Computed values

SiGe (F-43m) with Sb on 1.56% of the Si sites (3.7×10²⁰ cm⁻³), ordered alloy, periodic array of neutral dopants, at the undoped r2SCAN lattice, no spin-orbit coupling by HSE06 on r²SCAN geometries (remark: this method missed its lab check) -> calculated change in E$_g$ on adding as many electrons to the undoped host in jellium -0.015 eV, optical effective mass for the same electron doping modelled by a uniform neutralising background instead of dopants 0.324 m0, unscreened ω$_p$ of the jellium-compensated pristine host at equal electron concentration 1.25 eV
P63mc 4H-SiC with 1.56% substitution of C by P (7.6×10²⁰ cm⁻³), uncharged dopants in a regular array, each on a hexagonal site next to 4 silicon atoms, r2SCAN lattice as before doping, 3m symmetry at the dopant, SOC ignored by TASK on r²SCAN geometries (remark: the same calculation in HSE06 missed its lab check; another form is close in energy, and other methods may prefer it) -> calculated change in E$_g$ on adding as many electrons to the undoped host in jellium -0.020 eV, optical effective mass for the same electron doping modelled by a uniform neutralising background instead of dopants 0.407 m0, unscreened ω$_p$ of the jellium-compensated pristine host at equal electron concentration 1.60 eV
diamond-cubic Si (Fd-3m) with 3.12% of its atoms replaced by Ga (1.5×10²¹ cm⁻³), periodically doped with neutral impurities, r2SCAN cell parameters from before doping, excluding SOC by TASK on r²SCAN geometries (remark: the same calculation in HSE06 missed its lab check) -> calculated energy gap change of the dopant-free host with an equal number of holes in a homogeneous neutralizing background 0.034 eV, Drude effective mass of the pure host with as many valence-band holes on a homogeneous negative background 0.363 m0, unscreened plasma energy of the undoped host at the same hole concentration with a jellium background 2.42 eV
R3m-phase InGaZnO$_4$ doped on the Ga site at Nb/(Nb + Ga) = 11.1 at.% (1.4×10²¹ Nb atoms/cm³), non-SOC calculation, crystal with distinct Ga and Zn layers, ordered array of charge-neutral dopants, local symmetry C$_s$, undoped lattice constants from r2SCAN by HSE06 on r²SCAN geometries (remark: this method missed its lab check; another form is close in energy, and other methods may prefer it) -> calculated change in E$_g$ on adding as many electrons to the undoped host in jellium -0.130 eV, upward shift of the absorption onset energy (pristine host, same electron density, uniform neutralising background) 1.257 eV, optical effective mass for the same electron doping modelled by a uniform neutralising background instead of dopants 0.443 m0, unscreened ω$_p$ of the jellium-compensated pristine host at equal electron concentration 2.06 eV
3C-SiC (F-43m) with Sb on 3.12% of the C sites (1.5×10²¹ cm⁻³), periodic array of neutral dopants, at the undoped r2SCAN lattice, no spin-orbit coupling by LAK on r²SCAN geometries (remark: the same calculation in HSE06 missed its lab check) -> calculated change in E$_g$ on adding as many electrons to the undoped host in jellium -0.051 eV, optical effective mass for the same electron doping modelled by a uniform neutralising background instead of dopants 0.377 m0, unscreened ω$_p$ of the jellium-compensated pristine host at equal electron concentration 2.35 eV
Nb-doped In$_2$O$_3$ (Ia-3, 6.25% of In sites substituted, 1.9×10²¹ cm⁻³), charge-neutral periodic doping, site bonded to 6 oxygen atoms, cell fixed to the undoped r2SCAN lattice, dopant site symmetry 2, no spin-orbit interaction by r2SCAN meta-GGA (remark: the same calculation in HSE06 missed its lab check; another form is close in energy, and other methods may prefer it) -> calculated change in E$_g$ on adding as many electrons to the undoped host in jellium -0.041 eV, upward shift of the absorption onset energy (pristine host, same electron density, uniform neutralising background) 1.685 eV, optical effective mass for the same electron doping modelled by a uniform neutralising background instead of dopants 0.462 m0, unscreened ω$_p$ of the jellium-compensated pristine host at equal electron concentration 2.39 eV
hexagonal GaN (P63mc) in which Zn substitutes for 1.39% of the Ga (dopant concentration 6.1×10²⁰ cm⁻³), periodically doped with neutral impurities, r2SCAN cell parameters from before doping, excluding SOC by LAK on r²SCAN geometries (remark: the same calculation in HSE06 missed its lab check) -> calculated energy gap change of the dopant-free host with an equal number of holes in a homogeneous neutralizing background 0.014 eV, increase in the optical gap ΔE$_g$,opt (undoped host, equal hole density in jellium) 0.184 eV, Drude effective mass of the pure host with as many valence-band holes on a homogeneous negative background 1.49 m0, unscreened plasma energy of the undoped host at the same hole concentration with a jellium background 0.750 eV
hexagonal WS$_2$ (2H, P63/mmc) with 6.25% As occupancy of the S site (2.3×10²¹ As atoms/cm³), bulk layered structure, periodically repeated neutral impurities, r2SCAN+rVV10 lattice of the pure host, spin-orbit coupling not included by TASK on r²SCAN+rVV10 geometries (remark: the same calculation in HSE06 missed its lab check) -> calculated energy gap change of the dopant-free host with an equal number of holes in a homogeneous neutralizing background 0.011 eV, Drude effective mass of the pure host with as many valence-band holes on a homogeneous negative background 0.839 m0, unscreened plasma energy of the undoped host at the same hole concentration with a jellium background 1.94 eV
ZnO (P63mc) with Sb on 2.78% of the Zn sites (1.2×10²¹ cm⁻³), periodic array of neutral dopants, at the undoped r2SCAN lattice, site symmetry 3m, no spin-orbit coupling by TASK on r²SCAN geometries (remark: the same calculation in HSE06 missed its lab check; another form is close in energy, and other methods may prefer it) -> calculated change in E$_g$ on adding as many electrons to the undoped host in jellium -0.068 eV, upward shift of the absorption onset energy (pristine host, same electron density, uniform neutralising background) 1.225 eV, optical effective mass for the same electron doping modelled by a uniform neutralising background instead of dopants 0.458 m0, unscreened ω$_p$ of the jellium-compensated pristine host at equal electron concentration 1.88 eV
2H-MoS2 (P63/mmc) with P on 2.08% of the S sites (7.7×10²⁰ cm⁻³), bulk layered crystal, periodic array of neutral dopants, at the undoped r2SCAN+rVV10 lattice, no spin-orbit coupling by LAK on r²SCAN+rVV10 geometries (remark: the same calculation in HSE06 missed its lab check) -> calculated energy gap change of the dopant-free host with an equal number of holes in a homogeneous neutralizing background 0.005 eV, Drude effective mass of the pure host with as many valence-band holes on a homogeneous negative background 0.855 m0, unscreened plasma energy of the undoped host at the same hole concentration with a jellium background 1.11 eV
β-Ga2O3 (C2/m) with Cl on 2.78% of the O sites (1.6×10²¹ cm⁻³), periodic array of neutral dopants, site beside 3 Ga (1 of them tetrahedral), at the undoped r2SCAN lattice, site symmetry m, no spin-orbit coupling by HSE06 on r²SCAN geometries (remark: this method missed its lab check) -> calculated change in E$_g$ on adding as many electrons to the undoped host in jellium -0.168 eV, upward shift of the absorption onset energy (pristine host, same electron density, uniform neutralising background) 1.290 eV, optical effective mass for the same electron doping modelled by a uniform neutralising background instead of dopants 0.450 m0, unscreened ω$_p$ of the jellium-compensated pristine host at equal electron concentration 2.20 eV
GaN (P63mc) with O on 6.25% of the N sites (2.7×10²¹ cm⁻³), periodic array of neutral dopants, at the undoped r2SCAN lattice, no spin-orbit coupling by HSE06 on r²SCAN geometries (remark: this method missed its lab check) -> calculated change in E$_g$ on adding as many electrons to the undoped host in jellium -0.260 eV, upward shift of the absorption onset energy (pristine host, same electron density, uniform neutralising background) 2.071 eV, optical effective mass for the same electron doping modelled by a uniform neutralising background instead of dopants 0.590 m0, unscreened ω$_p$ of the jellium-compensated pristine host at equal electron concentration 2.53 eV